Formula & Space group & System & Theory & Remark & Result & expt. \\
\hline
Sr2ZrTiO6 & I4/m & +1.5% biaxial strain in the (001) plane & mBJ & - & calculated band-gap energy 3.44 eV & - \\
Li2BaTa2O7 & I4/mmm & - & MACE-MPA-0+D3(BJ) (machine-learned potential) & - & lowest optical-branch frequency at the BZ center (negative for an imaginary mode) 69.90 1/cm & - \\
GeScSb3Te7 & P3m1 & - & DFT (LDA) & - & volume per atom 29.7 Å3/atom & - \\
hexagonal close-packed Re & - & [1-100] axis strained uniaxially by -1.6% & DFT-PBE & - & calculated band-gap energy 0.00 eV & unstrained Re (P63/mmc): band gap 0 eV (a metal, no gap) \\
cobalt nickel boride (CoNi3B2) & Fmm2, #42 & [001] axis strained uniaxially by -1.5% & DFT-PBE & - & maximum first-shell Co–neighbour separation r_max 2.716 Å; average strain perpendicular to the loading direction 0.454 % & - \\
Ti3Ta5C4 & P3m1 & - & PET-OMat-S (machine-learned potential) & without LO-TO splitting & highest-frequency Γ mode without LO–TO splitting 653 1/cm & - \\
ordered AlSe0.5S0.5 & P-6m2, #187 & +1.5% (0001) biaxial strain & HSE06@PBE & - & calculated band-gap energy 1.89 eV & - \\
B13Ge2 & R-3m, #166 & - & DFT-r2SCAN & - & E_form 0.34 eV atom⁻¹ & - \\